formula  case  method  remark  passivation reaction energy (negative if exothermic) exchanging atoms with H2 molecules (Fermi level at mid-gap of amorphous In3GaZn2O8) [eV]
Mg on In's site with added H near the interface of amorphous Al2O3 on amorphous In3GaZn2O8  2.4 Å into the amorphous In3GaZn2O8 from interface 1  r²SCAN  one site in one model; not checked against measurements  -2.41